According to optB88-vdW//rev-vdW-DF2, Hf(NH3)I adsorbed on Hf/N-terminated HfN(100) (remark: the same calculation in rev-vdW-DF2 missed its lab check) has a formation energy (against Hf(s), HI(g), NH3(g) and H2(g)) of -2.19 eV. According to ωB97M-V/C-PCM//B3LYP-D4, the aqueous oxidation of the Si-C bond of Si(OH)2F-CH3 (a cluster model of a low-k organosilicate) by H2SO5 (3 further explicit waters, etchant at 1 mol/L, its parts already together, multistep oxidation) (remark: this method missed its lab check) has a Gibbs energy of the reactant complex relative to the separated reactants (25 °C) of 15.1 kJ/mol, a Gibbs energy of the intermediate relative to the separated reactants (adduct, 25 °C) of 64.5 kJ/mol and a Gibbs energy of the product complex relative to the separated reactants (25 °C) of -317.9 kJ/mol. At the r²SCAN level, a near-interface Ga dangling bond with three As back-bonds at Al2O3/In0.5Ga0.5As(110) (1.2 Å into the In0.5Ga0.5As from interface 1, the upper (110) face of In0.5Ga0.5As against Al2O3, total charge +1, reaction: Ga-H + H on an anion → bare Ga + H2) (remark: one path at one site in one model; an end point may not be fully relaxed; not checked against measurements) shows a forward barrier of 1.16 eV. According to HSE06 on r2SCAN geometries, CdTe (F-43m) with Cl on 6.25% of the Te sites (9.0×10²⁰ cm⁻³) (periodic array of neutral dopants, at the undoped r2SCAN+rVV10 lattice, no spin-orbit coupling) (remark: not checked against measurements) has a spectral weight kept by the unfolded band (at the Fermi surface) of 62 %, a share of the band on Cl (at the Fermi surface) of 4.6 % and a share of the band on the replaced atom before doping (at the Fermi surface) of 2.9 %. According to r²SCAN, K on Ti's site in TiN in Fm-3m (remark: not checked against measurements) has a solution energy (against bulk K and bulk Ti) of 6.87 eV. At the PBEsol at r2SCAN's lattice level, C on Al's site next to a vacancy of Al in alpha-Al2O3 in R-3c (charge +3, C3 symmetry, local vibrational mode: the highest of 2, 2-fold degenerate) (remark: its lab check passed, but had no case like this; the ground state's spin is unsure) shows a harmonic wavenumber of 1467 cm-1. At the PBEsol ΔSCF on r2SCAN+rVV10 geometries level, an O atom (in C4O4W; bonded to C, and to 3 Ta of the surface; one of 3 alike) of the adsorbed product of the step W(CO)5* → W(CO)4* + CO* (earlier: W(CO)6 dissociates at its bond to CO) on bare Ta(110) (coverage 0.81 per nm²) (remark: its lab check passed, but had no case like this; the product may have lower forms) shows a core-level O 1s binding energy (from the Fermi level, calibrated to one measured line) of 532.28 eV. At the DD-r2SCAN level, carbon incorporated on the oxygen sublattice in m-ZrO2 (oxygen site having 3 zirconium neighbours, mean distance 2.09 Å, excess of spin-up over spin-down worth 1 μB at charge +3 and 2 μB at charge +2) (remark: it has rearranged away from the named sites; one charge is never the lowest (negative U); the spin is unsure; other motions may carry the capture; the carrier changes its orbital on the way; one vibration describes it poorly; the host also self-traps holes; from an extrapolated curve; such barriers missed their lab check, and real ones can be far lower) shows a Marcus capture barrier (hole capture at charge +2) of 0.01 eV. At the rev-vdW-DF2 level, SiI2_ads → SiI_ads + I_ads on silicon-terminated Mo5Si3(110) (remark: this method missed its lab check) shows an activation barrier from the adsorbed reactant of 0.30 eV and an energy of the transition state relative to the gas-phase reactant of -2.52 eV. According to r2SCAN+rVV10, an isolated Co adatom on 2 ML of pseudomorphic Re on Ru(0001) (remark: the added element's arrangement is assumed) has a distance to the nearest Re atom (at its lowest site) of 2.47 Å, a height above the clean surface's outermost atom (at its lowest site) of 1.93 Å, a Bader charge (at its lowest site) of 0.11 e, a magnitude of its Hirshfeld spin moment (at its lowest site) of 2.04 μB and an energy in the hcp hollow less that in the fcc hollow of -0.076 eV. According to r2SCAN on a learned potential's geometries, one additional Cl atom incorporated in an amorphous Ti42C17N41 matrix (ensemble average over cells) (remark: a learned potential made the glass; too high, as those sites weren't relaxed in DFT) has a median energy of its other sites above the most stable of 3.93 eV. At the r2SCAN ΔSCF on r2SCAN+rVV10 geometries level, a Cl atom (bonded to N of the surface) of reacted ClF3 (split into Cl (on N) and 3 × F (on Si)) on clean β-Si3N4(0001) slab (surface coverage 0.67 nm⁻²) (remark: not checked against measurements; the surface is metastable, as it has a lower form; other products may be lower) shows an initial-state part of the Cl 2p3/2 shift (relative to Cl bonded to 3 F in gaseous ClF3) of -3.93 eV. At the r2SCAN+rVV10 level, an isolated Pd adatom on clean β-Mo2N(001) (remark: this method missed its lab check on metal adatoms; the slab's magnetism may be an artefact) shows an adsorption energy from the free atom (negative if bound) of -4.391 eV. At the rev-vdW-DF2 with HSE06 band edges level, boron incorporated on the gallium sublattice in cubic Ga3AlP4 in P-43m (atomically ordered alloy, each species in equilibrium with its pure elemental phase) (remark: not checked against measurements) shows a formation energy with Fermi level in mid gap of 1.04 eV and a most stable charge with Fermi level in mid gap of 0.00 e. At the r²SCAN level, an O atom (bonded to 1 In and 2 Ga; 3.82 Å from the defect) at an O vacancy holding one H (charge +1; as H on metal; the missing O was bonded to 1 In and 2 Ga; nearest metals Ga at 1.8 Å, Ga at 1.9 Å, In at 2.4 Å, Ga at 3.2 Å and Ga at 3.5 Å) in amorphous 1:4:1 indium-gallium-zinc oxide (remark: such values missed their lab check; a learned potential made the glass) shows a quadrupole coupling C_Q of ¹⁷O of 5.46 MHz and a field-gradient asymmetry η of 0.76. At the r²SCAN level, CdSe in P63mc (wurtzite structure, in tension along [10-10], other stresses relaxed) shows a stiffness of the softest long-wavelength acoustic wave (at 17.5% tensile strain) of 2.9 GPa. At the r2SCAN ΔSCF on r2SCAN+rVV10 geometries level, a Br atom (bonded to Ti, and to Rh of the surface) of intact adsorbed TiBr4 on clean (111) surface of rhodium (surface coverage 1.01 nm⁻²) (remark: not checked against measurements; partly dissociated, with a bond stretched by over 18%) shows a core-level Br 3d5/2 binding-energy shift (relative to Br bonded to Ti in gaseous TiBr4, after adding the adsorbate-free surface's work function) of -2.11 eV, an initial-state part of the Br 3d5/2 shift (relative to Br bonded to Ti in gaseous TiBr4, after adding the adsorbate-free surface's work function) of 0.20 eV and a final-state (screening) part of the Br 3d5/2 shift (relative to Br bonded to Ti in gaseous TiBr4, after adding the adsorbate-free surface's work function) of -2.31 eV. According to r2SCAN on HSE06 geometries, manganese incorporated on the hafnium sublattice in hafnon (HfSiO4) (charge +1, spin 2, about Cs symmetry, nucleus: O with 1 Si at 1.66 Å and 1 Hf at 2.16 Å, 2.92 Å from the atom with the most spin) (remark: the ground state is unsure) has a quadrupole coupling eQVzz/h of ¹⁷O of -9.89 MHz and a net spin on the atom (in its Voronoi cell) of 0.610 electrons. At the PBEsol ΔSCF on r2SCAN+rVV10 geometries level, a C atom (in CH3In; bonded to 3 H and In) of reacted InMe3 (split into CH3In (on Pd) and 2 × CH3 (on Pd)) on bare Pd(111) (coverage 0.95 per nm²) (remark: its lab check passed, but had no case like this; other products may be lower; a charge-transfer final state, so the main line may lie higher) shows a core-level C 1s binding energy (from the Fermi level, calibrated to one measured line) of 283.64 eV. At the RPBE + dilute-defect thermodynamics level, one excess Sc atom in cubic ScAl in Pm-3m (on an Al site, having kicked out the Al atom) (remark: not checked against measurements; may not be converged with the cell's size; may depend on the cell's size; it's magnetic in only some functionals) shows an effective formation energy at low temperature (stoichiometric crystal) of 3.74 eV. At the optB88-vdW//rev-vdW-DF2 level, the MoSi2(110) surface step SiFI2(a) → SiI2(a) + F(a) (tetragonal phase, Mo/Si-terminated) (remark: not checked against measurements) shows a reaction energy (each species adsorbed separately) of 0.69 eV. At the LAK on r2SCAN geometries level, a Ga atom (bonded to 4 O; 2.89 Å from the defect) at interstitial H (charge +1; as a hydroxyl; nearest metals Ga at 2.2 Å, Zn at 2.3 Å, Zn at 2.3 Å, Zn at 2.7 Å and Zn at 2.8 Å) in amorphous In-Ga-Zn oxide (In:Ga:Zn = 1:3:6) (remark: such values missed their lab check; a learned potential made the glass; includes a lasting rearrangement of the glass) shows a quadrupole coupling C_Q of ⁷¹Ga of -25.2 MHz. At the HSE06 on r2SCAN geometries level, an O atom (bonded to 2 In and 2 Ga; 2.92 Å from the defect) at an O vacancy with one H 2.4 Å away (charge -1; as H on metal; the missing O was bonded to 3 Ga; the metals nearest to the vacant site are Ga at 1.4 Å, Zn at 2.0 Å, Ga at 2.3 Å, Zn at 3.0 Å and Ga at 3.2 Å) in amorphous 1:2:1 indium-gallium-zinc oxide (remark: such values missed their lab check; a learned potential made the glass; metals trap two of the electrons, and in HSE06 such forms are almost never as stable as charge +1) shows a quadrupole coupling C_Q of ¹⁷O of 2.37 MHz. According to r²SCAN, an O atom (bonded to 1 Ga and 3 Zn; 2.97 Å from the defect) at an O vacancy holding two H (charge +2; as one H on metal and a hydroxyl; the missing O was bonded to 1 Ga and 3 Zn; nearest metals Ga at 1.8 Å, Zn at 1.9 Å, Zn at 2.5 Å, Ga at 3.2 Å and Zn at 3.2 Å) in amorphous ternary oxide containing gallium and zinc in a mole ratio of 1 to 5 (remark: not checked against measurements; a learned potential made the glass; without the cell's charged background, about 0.2 eV higher per unit of positive charge; with the core hole its sign may differ) has an initial-state O 1s binding-energy shift (relative to its element's mean in the defect-free film) of 0.34 eV and an initial-state O 1s binding-energy shift (relative to the same atom without the defect) of 0.04 eV.